DFT results

crystal & space group & functional & result \\
\hline
alpha-Li$_3$CrF$_6$ & - & r²SCAN+U & nearest neighbours (Li–F) 1.86 Å; nearest neighbours (Cr–F) 1.89 Å \\
Be1 P1 Rb1 & #62 & r²SCAN+rVV10 & nearest neighbours (Be–P) 2.12 Å; nearest neighbours (Rb–Be) 3.31 Å \\
As1 Au5 Mg1 & #123 & DFT-r2SCAN & nearest neighbours (Au–As) 2.73 Å; nearest neighbours (Au–Au) 2.88 Å; nearest neighbours (Mg–Au) 2.88 Å \\
Au1 Pd6 Sn1 & #123 & DFT-r2SCAN & nearest neighbours (Pd–Pd) 2.78 Å; nearest neighbours (Pd–Sn) 2.78 Å; nearest neighbours (Pd–Au) 2.81 Å \\
Al1 Cu5 Pd4 & #2 & DFT-r2SCAN & nearest neighbours (Pd–Al) 2.50 Å; nearest neighbours (Cu–Cu) 2.54 Å \\
Co3 Fe1 Zr2 & #194 & DFT-r2SCAN & nearest neighbours (Fe–Co) 2.44 Å; nearest neighbours (Zr–Co) 2.79 Å \\
Cu3 Mn1 O6 & #14 & r²SCAN+U & nearest neighbours (Cu–O) 1.83 Å; nearest neighbours (Mn–O) 1.85 Å \\
La4 Se5 Y1 & #139 & r²SCAN+rVV10 & nearest neighbours (Y–Se) 2.87 Å; nearest neighbours (La–Se) 3.01 Å \\